Calculated properties

formula  case  method  remark  static dielectric tensor component ε_11 = ε_22 at constant strain (3 ∥ c)  static dielectric constant along c at fixed strain
Ca-Hf co-doped wurtzite GaN with 16.7% Ca and 16.7% Hf on the cation sites  (0001) film at -2% biaxial strain, one quasi-random Ga32Ca8Hf8N48 cell  PBEsol  not checked against measurements  11.41  13.25
wurtzite GaN with Sc on 16.7% of the cation sites  (0001) film at -1% biaxial strain, one quasi-random Ga40Sc8N48 cell  r²SCAN  not checked against measurements  9.96  11.48
wurtzite AlN with Lu on 16.7% of the cation sites  (0001) film at -2% biaxial strain, one quasi-random Al40Lu8N48 cell  r²SCAN  not checked against measurements  8.39  10.09
Zn-Zr co-doped wurtzite AlN with 16.7% Zn and 16.7% Zr on the cation sites  (0001) film at 0% biaxial strain, one quasi-random Al32Zn8Zr8N48 cell  LDA  not checked against measurements  10.47  14.53